Calculated properties

[HSE06 on r2SCAN geometries] In-Ga-Zn oxide (amorphous, 1:4:1 metal atomic ratio), O atom (bonded to 3 Ga; 2.70 Å from the defect) at interstitial H (charge -1; as a hydroxyl; nearest metals Ga at 2.5 Å, Ga at 2.5 Å, Ga at 2.7 Å, Ga at 2.9 Å and Zn at 2.9 Å) (remark: such values missed their lab check; a learned potential made the glass; metals trap two of the electrons, and in HSE06 such forms are almost never as stable as charge +1; includes a lasting rearrangement of the glass): quadrupole coupling C_Q of ¹⁷O = 4.28 MHz
[r2SCAN meta-GGA] a-Ga-Zn-O (cation ratio Ga:Zn = 1:2), O atom (bonded to 1 Ga and 3 Zn; 3.71 Å from the defect) at interstitial H (charge -1; as a hydroxyl; nearest metals Ga at 2.4 Å, Zn at 2.4 Å, Zn at 2.5 Å, Zn at 2.6 Å and Zn at 2.7 Å) (remark: not checked against measurements; a learned potential made the glass; metals trap two of the electrons, and in HSE06 such forms are almost never as stable as charge +1; without the cell's charged background, about 0.2 eV higher per unit of positive charge; with the core hole its sign may differ): initial-state O 1s binding-energy shift (relative to its element's mean in the defect-free film) = 0.24 eV, initial-state O 1s binding-energy shift (relative to the same atom without the defect) = 0.24 eV
[harmonic transition-state theory on RPBE//rev-vdW-DF2] the reaction HCOOH* → CHOH* + O* on Mo(110) precovered with 1.8 CH2CHCHCH2 per nm², 1.12 nm² cell (remark: the layer has a lower arrangement that the search missed; the barrier may be too high, as the path starts above the reactants' lowest state; any barrier to entering the layer is left out): log10 of the reaction probability per collision from the gas (300 °C, if the layer doesn't block it) = -2.0
[ωB97X-D3(BJ)] transition state of the gas-phase protolysis MoO2F2 + (CH3)3CNH2 → MoO2((CH3)3CNH)F + HF, on the singlet potential energy surface: Mo-F distance (breaking bond) = 2.44 Å, Mo-F Mayer bond order (breaking bond) = 0.28, H-N distance (breaking bond) = 1.42 Å, H-N Mayer bond order (breaking bond) = 0.28, Mo-N distance (forming bond) = 2.04 Å, Mo-N Mayer bond order (forming bond) = 0.80
[transition-state theory with Eckart tunneling on ωB97M-V//ωB97X-D3(BJ)] silylation channel of the gas-phase CoCl2 + Si2H6 reaction leading to Co(SiH3)Cl + SiH3Cl (remark: not checked against measurements): log10 of the reaction probability per collision (100 °C, high-pressure limit) = -15.7, log10 of the reaction probability per collision (200 °C, high-pressure limit) = -13.2, log10 of the reaction probability per collision (300 °C, high-pressure limit) = -11.6, log10 of the reaction probability per collision (400 °C, high-pressure limit) = -10.4
[DD-PBE0 on HSE06 geometries] baddeleyite-type HfO2, Sc_Hf center, charge +1, spin 1, about C1 symmetry, nucleus: Sc with 7 O at 2.11 to 2.21 Å, part of the defect, 2.16 Å from the atom with the most spin (remark: transition-metal guests' couplings missed their lab check; a lower, rearranged state exists): isotropic ⁴⁵Sc hyperfine coupling a = -11.7 MHz, axial ⁴⁵Sc hyperfine coupling b (A∥ = a + 2b) = 0.48 MHz
[r2SCAN+rVV10] bare Si0.5Ge0.5(100), with buckled dimers (p(2×2)), surface Ge atom (bonded to 3 Si, and to Zn of the adsorbate; 0.4 Å below the adsorbate-free surface's top heavy atom) beside reacted ZnEt2 (split into C2H5Zn (on Ge) and C2H5 (on Si)), coverage 0.82 per nm² (remark: one random arrangement of the alloy; other products may be lower): shortest bond length Ge-Si = 2.41 Å, longest bond length Ge-Si = 2.45 Å, bond length Ge-Zn (to the adsorbate) = 2.36 Å
[r2SCAN+rVV10] monolayer AgSbP2S6 in the CuInP2S6 structure, lowest form kept from a search in a 2×1 cell, on the polar form's lattice, space group P21 (remark: not checked against measurements; it has no polar well; only roughly relaxed, and may have returned to the polar or another known form): energy relative to the polar form = 0.0 meV per 10-atom cell, magnitude of the electrostatic potential step across it = 0.01 V, thickness between its outer atomic planes = 3.64 Å
[HSE06 hybrid DFT] a-SiO2-coated a-InGaZnO4, O atom (bonded to 1 H at 0.99 Å and 2 In at 2.08 to 2.14 Å; bonded to the added H; 1.0 Å into the amorphous InGaZnO4 from the interface) at a Ga vacancy with added 2 H (charge -1; 2.4 Å into the amorphous InGaZnO4 from the interface) in a stack (remark: one small model of the interface; includes a wider rearrangement of the stack; atoms move off their sites): intrinsic-atomic-orbital (IAO) charge of O (ground state) = -0.80 e
[r2SCAN ΔSCF] TiN(111)/orthorhombic Hf0.5Zr0.5O2/TiN(111) stack with 5.6 additional O atoms per nm², O atom (bonded to 2 Hf at 1.99 to 2.11 Å and 2 Zr at 2.14 to 2.82 Å; 3.3 Å from the defect's centre; 3.9 Å into the orthorhombic Hf0.5Zr0.5O2 from the electrode's outer plane that the polarization points towards) at N on O's site (1.5 Å outside the electrode's outer plane that the polarization points towards) in a stack (remark: atoms' shifts narrowly missed their lab check; one small model of the interface; the oxide has a head-to-head domain wall; the oxide's binding energies are probably too high): core-level O 1s binding energy (from the Fermi level, calibrated to one measured line) = 531.46 eV
[r2SCAN+rVV10] crystalline ZnF2 (space group P42/mnm), etch reaction ZnF2(s) + H2O(g) → ZnF(OH)(g) + HF(g): overall reaction energy per atom removed = 3.14 eV
[binary-encounter-Bethe (BEB) theory on Hartree-Fock orbitals with an ωB97M-V threshold] gaseous SnCl3(NEtMe), name: trichloro(ethylmethylamido)tin (remark: this method missed its lab check): peak total electron-impact ionization cross section = 21.8 Å²
[HSE06 on r2SCAN geometries] amorphous Ga-Zn oxide (Ga:Zn = 1:1), 36 Ga atoms, defect-free, quenched sample 8 (remark: such values missed their lab check; a learned potential made the glass): mean size of the quadrupole coupling C_Q of ⁷¹Ga (over all) = 14.5 MHz, mean size of the quadrupole coupling C_Q of ⁷¹Ga (over the 28 bonded to 4 O) = 14.4 MHz, mean size of the quadrupole coupling C_Q of ⁷¹Ga (over the 8 bonded to 5 O) = 14.9 MHz
[r2SCAN+rVV10] rearranged form of fluorinated α-Al2O3(1-102), with terminal F and bridging F, after replacing 0.8 O per nm² by 2 F each, removal of one surface atom as AlF3(g), periodic surface cell, 1.22 nm² in area (remark: not checked against measurements; a rebuilt layer, which a real surface needn't reach; an upper bound): removal energy (at the easiest site found, with any ligands taken from the surface) = 3.22 eV
[RPBE//rev-vdW-DF2] atomic H adsorbed on Al-terminated RuAl(100) precovered with 2.5 (EtCp) per nm², slab area 1.61 × 10⁻¹⁴ cm² per cell (remark: the same calculation in rev-vdW-DF2 missed its lab check on clean surfaces; the layer rearranges into a higher form than its reference, and a lower one may exist; the search may have missed a lower arrangement of the layer; the clean surface was searched harder than the layer; the clean surface's cell may differ in width): change in adsorption energy from the clean surface (positive if weaker) = 0.80 eV
[r2SCAN meta-GGA] a-In-Zn-O (cation ratio In:Zn = 1:5), Zn atom (bonded to 4 O at 1.91 to 2.06 Å), pristine structure from quench run 5 (remark: such values missed their lab check; a learned potential made the glass): quadrupole coupling C_Q of ⁶⁷Zn = 16.1 MHz, field-gradient asymmetry η = 0.21